Computed values

crystal; symmetry; functional; average volume per atom [Å³/atom]
Sr2GaSi2; C2/m; r2SCAN meta-GGA; 25.6
Sr2RuAgN; P4/mmm; r2SCAN meta-GGA; 22.3
Y3RuGe3; C2/m; r2SCAN meta-GGA; 21.2
Sr2EuPaO6; C2/m; r2SCAN meta-GGA; 16.1